Calculated properties

Formula, System, Theory, Remark, Result
macedonite (PTO), "substitutional silver on the lead site, under the most favourable growth conditions for the dopant, Δμ_Ag = 0 eV and Δμ_Pb = -1.59 eV relative to the elemental phases", r2SCAN with HSE06 band edges + a polaron self-interaction correction, not checked against measurements, E_form at the VBM (q = 0) 1.47 eV
ceria (cerium dioxide), "interstitial boron atom, μ_B = 0 eV referenced to elemental B", r2SCAN with HSE06 band edges, a lower state may be missing; not checked against measurements, E_form at the VBM (q = +3) -7.51 eV; defect formation enthalpy with the Fermi energy at midgap -2.07 eV